Simulation summary

| Compound | Symmetry | Case | Theory | Result |
|---|---|---|---|---|
| orthorhombic Ga2PAs | Pmc21, #26 | - | PBE | average volume per atom 22.2 Å³/atom |
| rhombohedral YInAlGaO6 | R3, #146 | - | PBEsol | reciprocal of the direction-averaged inverse hole effective mass 1.845 mₑ; formation energy referenced to the R3 phases of YInGa2O6 and YInAl2O6 -3.029 meV atom⁻¹ |
| monoclinic Ti5CN4 | C2/m, #12 | neutral Ti vacancy defect (Vac_{Ti}) (next to 6 N), 30-atom cell, from the pure elements | PET-OMAD-S (machine-learned potential) | defect formation enthalpy ΔH_f 4.02 eV |
| B2 ScCu | - | - | PET-OMAD-S (machine-learned potential) | G_VRH 40.73 GPa; isotropic Young's modulus in the Voigt–Reuss–Hill (VRH) scheme 106.2 GPa; elastic constant C11 126.0 GPa; elastic constant C12 72.51 GPa; elastic constant C44 53.98 GPa; Poisson's ratio from the Hill-averaged bulk and shear moduli 0.304 |
| tetragonal TiVO4 | I-4m2, #119 | (100) slab, 3.8 Å film | r2SCAN | largest single-site spin moment (m_max) 0.684 μB |
| rhombohedral InGa4As4Sb | R3m, #160 | - | PBEsol | average volume per atom 25.0 Å³/atom |
| trigonal GeSi14C | P3m1, #156 | Ga at the Ge position (Ga_{Ge}), 1 in 4 | GFN1-xTB (tight binding) | electronic DOS in a window of about ±0.4 eV centered on the Fermi energy 0.107 states/eV per atom |
| orthorhombic WMoTe4 | Pmmn, #59 | two-dimensional crystal, 1 layer | HSE06@PBE | theoretical lowest direct bandgap 1.572 eV |
| hexagonal close-packed titanium | - | (0001) slab, 20.9 Å film | PBE | average nearest-neighbor distance ⟨d_NN⟩ 2.817 Å; film thickness measured between the outermost atomic centers 18.41 Å; closest atom–atom distance 2.750 Å |
| MoSeTe | P-3m1 | sheet, 1 layer | PET-MAD-S 1.6+D3(BJ) (machine-learned potential) | cleaving energy 0.43 J/m^2 |
| cubic nickel disilicide | Fm-3m, #225 | neutral Si interstitial (Si_{i}), 24-atom cell, Ni-rich | MACE-MPA-0 (machine-learned potential) | defect formation enthalpy ΔH_f 4.44 eV |
| tetragonal MoGeSi | I4mm, #107 | (110) slab, 9.3 Å film | PBEsol | theoretical bandgap energy 0.00 eV |